Computed values

When a Si dangling bond (backed by three Si, a centre of the Pb family) near the interface of SiO2 on Si(001) (model 3) (0.9 Å into the Si from interface 1, total charge +1, reaction: Si-F → bare Si + F in a nearby bond) is calculated with HISS + transition-state theory with a kT/h prefactor (remark: one path at one site in one model; more than one step, with one saddle converged; not checked against measurements), the decimal log of the backward reaction rate in 1/s at 125 °C is -11.5 and the decimal log of the backward reaction rate in 1/s at 400 °C is -1.3.